{"formula": "Cs2NaTlF6", "sg": "Fm-3m", "case": "neutral Na vacancy, 40-atom cell, from the pure elements", "xc": "PBEsol+D3(BJ)", "remark": "doubtful: it includes the strain energy of another functional's geometry", "formation energy [eV]": 6.88}
{"formula": "La4AlInO", "sg": "I4mm", "xc": "r2SCAN+D3(BJ)", "density of states N(E) averaged over approximately EF ± 0.4 eV [states/eV per atom]": 0.742, "ΔH_mix relative to La4Al2O (I4/mmm) and La4In2O (I4/mmm) [meV atom⁻¹]": -3.947}
{"formula": "CuSnSbSe3(010) surface", "sg": "P21/m, No. 11", "case": "4.0 Å thin film", "xc": "HSE06", "CBM depth below vacuum [eV]": 4.05}
{"formula": "B2 VRu", "sg": "Pm-3m, No. 221", "case": "manganese-for-vanadium substitution (Mn_V), x_Mn = 25%", "xc": "optB86b-vdW", "density of states N(E) averaged over approximately EF ± 0.4 eV [states/eV per atom]": 1.236, "spin polarization P close to the Fermi level [%]": 0.21, "M_tot per cell [Bohr magnetons]": 3.612, "largest on-site spin moment [Bohr magnetons]": 3.069}